Calculated properties

| Compound | Space group | Functional | non-SOC r2SCAN band gap [eV] |
|---|---|---|---|
| NaAg2YBr6 | R3 | r2SCAN | 2.87 |
| CsCuHfSe2S | Cmcm | r2SCAN | 0.76 |
| RbYSe2 | R-3m | r2SCAN | 2.32 |
| C8H18N2O4 | P-1 | r2SCAN | 5.47 |
| InHf2(PO4)3 | R-3c | r2SCAN | 4.84 |
| CsThS3 | C2/m | r2SCAN | 1.91 |
| BaYSe2F | P4/mmm | r2SCAN | 1.97 |
| C4H11Br2N | Pnma | r2SCAN | 4.61 |
| Na2InAlS4 | I-4 | r2SCAN | 3.26 |
| PbGe2O6 | P-31m | r2SCAN | 0.60 |
| C2PN3Cl4 | Cmcm | r2SCAN | 3.94 |
| ZnInBrCl2 | P21/m | r2SCAN | 3.37 |
| KTl4I5 | Immm | r2SCAN | 2.65 |
| KInAs | C2/m | r2SCAN | 0.72 |
| Cs2CdGeS4 | Fddd | r2SCAN | 2.98 |
| C28H20Cl6FeN4 | P-1 | r2SCAN | 1.94 |
| ThH2Po | Pmmn | r2SCAN | 0.74 |
| Cs3KAu2O | Immm | r2SCAN | 0.49 |
| H14SiC4N2F6 | P-1 | r2SCAN | 8.07 |
| HgSb2S4 | C2/m | r2SCAN | 1.36 |
| Na6SrI8 | Fm-3m | r2SCAN | 4.53 |
| KPHSe3 | C2/m | r2SCAN | 1.27 |
| Cs2HPO4·2H2O | P21/c | r2SCAN | 5.48 |
| AcCdPO | P4/nmm | r2SCAN | 1.62 |
| WMoTeSe3 | P3m1 | r2SCAN | 0.60 |
| La4Se5S | Immm | r2SCAN | 0.99 |
| C14H12ClNO2 | P-1 | r2SCAN | 3.34 |
| Ca3Al2N4 | Pnna | r2SCAN | 3.04 |
| NaSbI4 | C2/m | r2SCAN | 1.67 |
| BiAuTe2 | R-3m | r2SCAN | 1.06 |
| C14H10N4S2 | P21/c | r2SCAN | 2.25 |
| Cs3MgH5 | I4/mcm | r2SCAN | 2.97 |